| Compound | Theory | Remark | Result |
|---|---|---|---|
| Al$_{0.5}$Si$_{0.39}$La$_{0.11}$O$_{1.695}$ glass | a learned potential | - | density 3.045 g/cm³; number density 74.00 atoms/nm³; mean coordination of the cations 4.466 |
| glassy B$_{31}$Co$_{14}$Fe$_{55}$ | r2SCAN meta-GGA | a learned potential made the glass | density 7.298 g/cm³; mean coordination 12.0; mean bond length 2.392 Å; formation energy -0.0307 eV/atom |
| Ge$_{36}$Te$_{64}$ glass | r2SCAN+rVV10 | a learned potential made the glass | density 5.404 g/cm³; Young's modulus 23.5 GPa; mean coordination 2.76; mean bond length 2.681 Å; formation energy 0.0584 eV/atom |
| amorphous Si71Ge29 oxide | r2SCAN+rVV10 | a learned potential made the glass | density 2.664 g/cm³; Young's modulus 61.1 GPa; mean coordination of the cations 4.01; mean bond length 1.659 Å; formation energy -2.60 eV/atom |
| Ge$_{31}$Sb$_{7}$Se$_{62}$ glass | r2SCAN+rVV10 | a learned potential made the glass | density 4.413 g/cm³; Young's modulus 17.6 GPa; mean coordination 2.69; mean bond length 2.432 Å; formation energy -0.191 eV/atom |
| Al$_{0.5}$Mg$_{0.21}$Si$_{0.18}$K$_{0.11}$O$_{1.375}$ glass | r2SCAN+rVV10 | a learned potential made the glass | density 2.776 g/cm³; Young's modulus 98.9 GPa; mean coordination of the cations 4.75; mean bond length 2.030 Å; formation energy -3.06 eV/atom |
| amorphous Ti84Si10Ba6 oxide | r2SCAN+rVV10 | a learned potential made the glass | density 3.827 g/cm³; Young's modulus 106 GPa; mean coordination of the cations 5.61; mean bond length 2.017 Å; formation energy -3.27 eV/atom |
| glassy B$_{5}$Fe$_{80}$P$_{9}$Ta$_{6}$ | r2SCAN meta-GGA | a learned potential made the glass | density 8.178 g/cm³; mean coordination 12.4; mean bond length 2.573 Å; formation energy -0.00670 eV/atom |
| N$_{28}$P$_{5}$W$_{67}$ glass | r2SCAN meta-GGA | a learned potential made the glass | density 15.42 g/cm³; formation energy 0.0808 eV/atom |
| amorphous Y63Ta27Al10 oxide | r2SCAN+rVV10 | a learned potential made the glass | density 6.124 g/cm³; Young's modulus 116 GPa; mean coordination of the cations 6.19; mean bond length 2.191 Å; formation energy -3.59 eV/atom |
| amorphous Si64Al25P11 oxide | r2SCAN+rVV10 | a learned potential made the glass | density 2.312 g/cm³; Young's modulus 71.3 GPa; mean coordination of the cations 4.02; mean bond length 1.641 Å; formation energy -2.94 eV/atom |
| As$_{27}$Se$_{22.9}$Si$_{11}$Te$_{39.1}$ glass | a learned potential | - | density 4.560 g/cm³; number density 30.08 atoms/nm³; mean coordination 2.537 |
| amorphous Si66Li19Zr15 oxide | r2SCAN+rVV10 | a learned potential made the glass | density 2.787 g/cm³; Young's modulus 79.6 GPa; mean coordination of the cations 4.19; mean bond length 1.776 Å; formation energy -3.01 eV/atom |
| glassy Ir$_{28}$Ni$_{63}$P$_{9}$ | r2SCAN meta-GGA | a learned potential made the glass | density 13.05 g/cm³; mean coordination 11.9; mean bond length 2.534 Å; formation energy 0.0166 eV/atom |
| Si$_{0.56}$B$_{0.25}$Ge$_{0.1}$Li$_{0.09}$O$_{1.74}$ glass | r2SCAN+rVV10 | a learned potential made the glass | density 2.347 g/cm³; Young's modulus 50.5 GPa; mean coordination of the cations 3.76; mean bond length 1.613 Å; formation energy -2.70 eV/atom |
| Si$_{0.55}$P$_{0.3}$Zr$_{0.15}$O$_{2.15}$ glass | r2SCAN+rVV10 | a learned potential made the glass | density 2.667 g/cm³; Young's modulus 70.6 GPa; mean coordination of the cations 4.27; mean bond length 1.687 Å; formation energy -2.85 eV/atom |
| Al$_{0.5}$La$_{0.45}$Si$_{0.05}$O$_{1.525}$ glass | a learned potential | - | density 4.621 g/cm³; number density 69.06 atoms/nm³; mean coordination of the cations 5.412 |
| Si$_{0.85}$Sr$_{0.15}$O$_{x}$N$_{y}$ glass (N/(N+O) = 0.26) | r2SCAN+rVV10 | a learned potential made the glass | density 2.796 g/cm³; Young's modulus 98.4 GPa; mean coordination of the cations 4.44; mean bond length 1.901 Å; formation energy -2.48 eV/atom |
| Hf$_{0.61}$Y$_{0.33}$Si$_{0.06}$O$_{1.835}$ glass | r2SCAN+rVV10 | a learned potential made the glass | density 7.701 g/cm³; Young's modulus 128 GPa; mean coordination of the cations 6.31; mean bond length 2.160 Å; formation energy -3.74 eV/atom |
| In$_{0.52}$Sn$_{0.33}$Ga$_{0.15}$O$_{1.665}$ glass | r2SCAN+rVV10 | a learned potential made the glass | density 6.597 g/cm³; Young's modulus 114 GPa; mean coordination of the cations 5.60; mean bond length 2.095 Å; formation energy -1.81 eV/atom |
| amorphous Co81Y19 | r2SCAN meta-GGA | a learned potential made the glass | density 7.458 g/cm³; mean coordination 12.1; mean bond length 2.708 Å; formation energy 0.0144 eV/atom |
| amorphous Zr50Al28Hf16Nb6 oxide | r2SCAN+rVV10 | a learned potential made the glass | density 5.686 g/cm³; Young's modulus 141 GPa; mean coordination of the cations 6.00; mean bond length 2.051 Å; formation energy -3.51 eV/atom |
| As$_{43}$S$_{10}$Se$_{17}$Te$_{30}$ glass | r2SCAN+rVV10 | a learned potential made the glass | density 4.788 g/cm³; Young's modulus 18.9 GPa; mean coordination 2.45; mean bond length 2.523 Å; formation energy 0.0430 eV/atom |
| Sn$_{0.33}$Zn$_{0.29}$Ga$_{0.23}$Hf$_{0.15}$O$_{1.595}$ glass | r2SCAN+rVV10 | a learned potential made the glass | density 6.474 g/cm³; Young's modulus 115 GPa; mean coordination of the cations 5.15; mean bond length 2.015 Å; formation energy -2.09 eV/atom |